Calculated properties

Task: estimate the transition-state theory on r²SCAN+rVV10 result for the reaction Cl* + Hf(NEtMe)4 → NEtMe* + HfCl(NEtMe)3 (Hf(NEtMe)4 = tetrakis(ethylmethylamido)hafnium) on (-111) facet of monoclinic HfO<sub>2</sub> bearing 2.3 terminal and 6.9 bridging chlorine atoms per square nanometer (A = 1.31 nm², P = 10 Pa) (remark: this method missed its lab check on sticking probabilities; includes the strain of a crowded layer).
Answer: log10 of the net rate per site in s⁻¹, ignoring competing reactions (150 °C) -16.8, log10 of the net rate per site in s⁻¹, ignoring competing reactions (250 °C) -14.7, log10 of the net rate per site in s⁻¹, ignoring competing reactions (350 °C) -13.3 and log10 of the net rate per site in s⁻¹, ignoring competing reactions (450 °C) -12.2